Calculated properties

r²SCAN on HSE06 geometries gives the H_i–Ti_Hf pair in o-hafnium(IV) oxide (Pca21) (charge -3, spin 1, about C1 symmetry, nucleus: O with 3 Hf at 2.11 to 2.18 Å and 1 Ti at 2.18 Å, 2.18 Å from the atom with the most spin) (remark: the electron may be partly the host's own; in a test radical the isotropic part was over 25% off the all-electron value) a ¹⁷O isotropic hyperfine coupling constant of 0.61 MHz and a ¹⁷O anisotropic HFCC A_aniso (A∥ = A_iso + 2A_aniso) of 0.54 MHz. r²SCAN+rVV10 predicts that a freestanding HfO2 membrane with (101) faces and 6 cation layers, derived from the tetragonal P42/nmc polymorph (Miller indices on a 3.6 × 3.6 × 5.2 Å lattice, 2 H2O on both surfaces, 2 Y dopant(s) on Hf sites + 1 O vacancy per 45 Å², dopants in the central layers of the film) (remark: not checked against measurements; the doped film is only metastable; sensitive to the arrangement of H; the k-mesh can miss a band edge) has an E_vac − E_VBM at the face with the higher vacuum level before doping of 6.94 eV, a vacuum level minus VBM at the face whose vacuum level was lower before doping of 5.97 eV, a χ at the face whose vacuum level was higher before doping of 3.07 eV, an electron affinity at the face with the lower vacuum level before doping of 2.10 eV and a computed energy band gap (counting any surface states) of 3.9 eV. hybrid DFT (HSE06) predicts that the H_i–Ga_Al pair in theta-aluminum(III) oxide (C2/m) (charge 0, spin 1/2, on the Al site with 4 O at a mean 1.77 Å, about C1 symmetry, nucleus: Al with 6 O at 1.82 to 2.02 Å, 4.32 Å from the atom with the most spin) (remark: this charge is never the stable one; the isotropic part lacks core polarization) has an isotropic ²⁷Al HFCC of 18.0 MHz and a ²⁷Al anisotropic hyperfine constant b (A∥ = a + 2b) of 1.44 MHz. r²SCAN+rVV10 + transition-state theory with a kT/h prefactor gives O vacancy near the amorphous Al2O3/amorphous InGa3Zn2O8 interface (2.3 Å into the amorphous InGa3Zn2O8 from interface 2, total charge 0, reaction: the O vacancy + H2 → 2 H on its cations) (remark: one path at one site in one model; only one step of a longer route, starting from an intermediate; not checked against measurements) a log10 of the ZPE-corrected forward rate constant in s⁻¹ at 125 °C of 8.1, a log10 of the ZPE-corrected forward rate constant in s⁻¹ at 400 °C of 10.3, a zero-point-corrected log10 of the reverse reaction rate in s⁻¹ at 125 °C of -3.9 and a zero-point-corrected log10 of the reverse reaction rate in s⁻¹ at 400 °C of 3.2. r²SCAN on HSE06 geometries predicts that Ni on Si's site in 3C-SiC (F-43m) (3C polytype, charge 0, spin 1, about Cs symmetry, nucleus: C with 3 Si at 1.86 to 1.87 Å and 1 Ni at 1.96 Å, 1.96 Å from the atom with the most spin, mean of 2 alike) (remark: in a test radical the isotropic part was over 25% off the all-electron value) has a ¹³C Fermi contact term a of 29.0 MHz and an axial component b of the carbon-13 hyperfine tensor (A∥ = a + 2b) of 10.6 MHz. r²SCAN-D4//ωB97X-D3(BJ) gives the gas-phase ligand exchange WO(CH3)3Cl + Al(CH3)3 → WO(CH3)4 + Al(CH3)2Cl (remark: not checked against measurements; the saddle lies below the separated products) an enthalpy of the singlet transition state relative to the separated reactants at 298 K of -43.3 kJ/mol. When GaAs (F-43m) is measured, the defect level above the valence band is 0.156 eV (for Cu, acceptor) and the defect level above the valence band is 0.156 eV (for Cu, acceptor, Cu on Ga site, Jahn-Teller distorted). HISS gives Cu_Ga in cubic gallium monoarsenide (net spin moment: 2 μB for charge 0, 1 μB for charge -1) (remark: this method missed its lab check) an acceptor ionization energy (0/−) of 0.24 eV and a (0/−) level's depth below the conduction band minimum of 1.48 eV. DD-r²SCAN predicts that the Y_Zr–Ta_Zr pair in monoclinic zirconium(IV) oxide (most stable configuration of each charge state) (remark: its two charges lie on unlike sites or axes; not checked against measurements) has an acceptor ionization energy (0/−) of 5.16 eV, a linear pressure coefficient of ε(0/-1) − E_VBM of 17 meV/GPa and a pressure derivative of the (0/-1) level depth below the conduction-band minimum of -16 meV/GPa. r²SCAN with semicore states predicts that an O atom (bonded to 4 Zn at 1.95 to 2.06 Å) in amorphous In-Zn oxide (In:Zn = 1:5) (defect-free, quenched sample 5) (remark: such values missed their lab check; a learned potential made the glass) has a ¹⁷O quadrupolar coupling constant C_Q of -2.89 MHz. r²SCAN+rVV10 predicts that one gallium atom on free-standing monolayer 1H-MoS2 with a vacancy of one molybdenum and three of its sulfur neighbours (cut from the upper face) (at the saddle point for penetration through the sheet) has a minimum Ga–S separation of 2.75 Å. a mean-field microkinetic model on r²SCAN+rVV10//rev-vdW-DF2 (worse than guessing on published processes) gives thermal ALD of Ti5Si3 on Si/Ti-terminated Ti5Si3(0001) from Ti(CH3)Cl3, then SiH2I2 (doses: 10 Pa for 2 s then 100 Pa for 10 s, with 5 s purges) (remark: this model missed its lab check; growth from the precursor alone may be false; the model has no sink for the precursor's carbon, so any that stays limits growth; saturation is unsure, as dense layers rebuild the surface; no growth of Ti5Si3, with solid SiC favoured; that may be false, as this functional puts deposition too far uphill) a net Si growth per cycle at 300 °C of 0.00 atoms/nm², a net Ti growth per cycle at 300 °C of 0.00 atoms/nm², a net Si growth per cycle at 400 °C of 0.00 atoms/nm² and a net Ti growth per cycle at 400 °C of 0.00 atoms/nm². DFT (r2SCAN) gives a Zn atom (bonded to 4 O; to 5 O without the defect; 2.36 Å from the defect) at an O vacancy with one H 3.5 Å away (charge -1; as H on metal; the missing O was bonded to 1 In and 3 Zn; the metals nearest to the vacant site are In at 1.6 Å, In at 1.8 Å, Zn at 2.0 Å, Zn at 3.6 Å and In at 3.9 Å) in a-InGaZnO4 (cooling rate 270 K/ps) (remark: not checked against measurements; a learned potential made the glass; metals trap two of the electrons, and in HSE06 such forms are almost never as stable as charge +1; includes a lasting rearrangement of the glass; without the cell's charged background, about 0.2 eV higher per unit of positive charge; with the core hole its sign may differ) an initial-state ΔBE(Zn 1s) vs. the Zn mean in the defect-free film of 0.29 eV and a ΔEB(Zn 1s, initial state) with respect to the same site in the defect-free cell of 0.67 eV. LAK on r²SCAN geometries predicts that an In atom (bonded to 4 O; to 5 O without the defect; 1.90 Å from the defect) at an O vacancy (charge 0; the missing O was bonded to 2 In and 1 Zn; nearest metals In at 1.7 Å, In at 1.9 Å, Zn at 2.0 Å, Zn at 2.9 Å and Ga at 3.6 Å) in amorphous oxide with a metal composition of In:Ga:Zn = 2:1:2 (remark: such values missed their lab check, which had only other elements; a learned potential made the glass) has a QCC C_Q for In-115 of -183 MHz. r²SCAN+rVV10 on r²SCAN geometries predicts that interstitial Rh in a-SiCN:H with 21 at.% H (averaged over cells with only the lowest-energy site of each counted) (remark: not checked against measurements; the glass is a bond-switching model; the guest binds to a flaw of the glass in some cells) has a (3+/+) level relative to the valence band maximum of 0.10 eV and a (+/−) level relative to the valence band maximum of 0.91 eV. r²SCAN+rVV10//rev-vdW-DF2 gives NH2NH coadsorbed with EtCp on Ir(111) (EtCp preadsorbed at 1.2 nm⁻²) (in-plane cell area 1.61 nm²) (remark: the same calculation in rev-vdW-DF2 missed its lab check on clean surfaces; the clean surface's cell may differ in width) an adsorption energy penalty vs. the clean surface (positive = weaker binding) of 0.41 eV. r²SCAN with HSE06 band edges gives Li on Al's site in Ga7AlAs8 (F-43m) (an ordered alloy, with the pure elements as reservoirs) (remark: not checked against measurements) a midgap formation energy of 1.10 eV and an equilibrium charge state for a mid-gap Fermi level of -2 e.